Calculated properties

Formula & Case & Functional & Remark & Result \\
\hline
amorphous InGaZnO4 & reaction Ga-O + H2 → Ga-H + H-O of one molecule with one Ga-O bond, at one 1.89 Å bond picked for a low transition state, with the attacked Ga bonded to 5 O, and the leaving O to 2 Ga and 1 Zn at angles of 96° and 149° to the bond & PBE0-D3(BJ) on r²SCAN+rVV10 geometries & not checked against measurements; a learned potential made the glass; other bonds change too; the search is unsure in glasses with a metal & energy of the molecule beside the bond before it reacts (relative to the free gas and the empty glass) 0.80 eV \\
Cu native-oxide surrogate, Cu$_{2}$O(100) with 5.6 bridging OH per square nanometer & tetrakis(dimethylamido)molybdenum adsorbed, surface cell area 1.43 nm² & HSE06-D3(BJ)//r²SCAN+rVV10 & not checked against measurements & molecular adsorption energy (negative if bound) -1.25 eV \\
H-covered 4H-SiC(0001) with bilayer steps, apart from the reacting sites & reaction C2H2(g) → C2H2* (addition to dangling bonds; one C atom bonds to the bare site) at a bare C atom at a step's edge, neighbouring C site occupied by H, cell area 2.62 nm² & r²SCAN+rVV10 & - & C-C distance at the transition state (a bond that the reaction forms) 2.26 Å; lower bound on the transition state's imaginary frequency 377 cm-1 \\
cubic BP & Be on the B site, q = -1 & PBEsol & - & distance from Be to P (the 4 nearest P) 2.03 Å; stretching force constant between Be and P (the 4 nearest P) 9.7 eV/Å² \\